Computed values

a-In–Ga–Zn–O with cation ratio In:Ga:Zn = 1:3:2, Zn atom (bonded to 4 O at 1.90 to 2.04 Å), defect-free, quenched sample 5 by r2SCAN with semicore states (remark: such values missed their lab check; a learned potential made the glass; the sign means little, as η is near 1) => quadrupole coupling C_Q of ⁶⁷Zn -21.3 MHz
amorphous InGaZnO4 (cooled at 3 K/ps), Zn atom (bonded to 4 O; 2.74 Å from the defect) at an O vacancy holding two H (charge 0; as two H on metals; the missing O was bonded to 3 Ga; nearest metals Ga at 1.6 Å, Ga at 2.1 Å, Ga at 2.8 Å, Ga at 2.9 Å and Zn at 3.3 Å) by r²SCAN (remark: such values missed their lab check; a learned potential made the glass; includes a lasting rearrangement of the glass) => quadrupole coupling C_Q of ⁶⁷Zn 12.2 MHz, field-gradient asymmetry η 0.83
a-In–Ga–Zn–O with cation ratio In:Ga:Zn = 2:1:2, Zn atom (bonded to 4 O at 1.94 to 2.09 Å), defect-free, quenched sample 1 by HSE06 on r2SCAN geometries (remark: such values missed their lab check; a learned potential made the glass) => quadrupole coupling C_Q of ⁶⁷Zn 23.4 MHz
amorphous In-Ga-Zn oxide (In:Ga:Zn = 1:1:4), Zn atom (bonded to 4 O at 1.92 to 2.00 Å), defect-free, quenched sample 4 by r²SCAN (remark: such values missed their lab check; a learned potential made the glass) => quadrupole coupling C_Q of ⁶⁷Zn -14.2 MHz, field-gradient asymmetry η 0.66
a-In–Ga–Zn–O with cation ratio In:Ga:Zn = 1:1:2, Zn atom (bonded to 4 O at 1.89 to 2.00 Å), defect-free, quenched sample 6 by HSE06 on r2SCAN geometries (remark: such values missed their lab check; a learned potential made the glass; the sign means little, as η is near 1) => quadrupole coupling C_Q of ⁶⁷Zn -12.3 MHz
non-crystalline In-Zn oxide of metal composition In:Zn = 1:3, Zn atom (bonded to 4 O; 3.46 Å from the defect) (the lower in coupling of 2 such) at an O vacancy holding one H (charge +1; as H on metal; the missing O was bonded to 2 In and 1 Zn; nearest metals Zn at 1.8 Å, In at 2.1 Å, Zn at 2.7 Å, In at 2.7 Å and Zn at 2.9 Å) by HSE06 on r2SCAN geometries (remark: such values missed their lab check; a learned potential made the glass; includes a lasting rearrangement of the glass) => quadrupole coupling C_Q of ⁶⁷Zn -14.5 MHz
non-crystalline Ga-Zn oxide of metal composition Ga:Zn = 1:5, Zn atom (bonded to 4 O at 1.93 to 2.07 Å), defect-free, quenched sample 1 by HSE06 on r2SCAN geometries (remark: such values missed their lab check; a learned potential made the glass) => quadrupole coupling C_Q of ⁶⁷Zn 13.6 MHz
a-In–Ga–Zn–O with cation ratio In:Ga:Zn = 2:1:1, Zn atom (bonded to 5 O; to 4 O without the defect; 3.11 Å from the defect) at an O vacancy (charge +2; the missing O was bonded to 1 In, 2 Ga and 1 Zn; nearest metals Ga at 2.1 Å, Ga at 2.2 Å, In at 2.7 Å, Ga at 3.0 Å and Zn at 3.1 Å) by r²SCAN (remark: such values missed their lab check; a learned potential made the glass; includes a lasting rearrangement of the glass) => quadrupole coupling C_Q of ⁶⁷Zn -37.0 MHz, field-gradient asymmetry η 0.55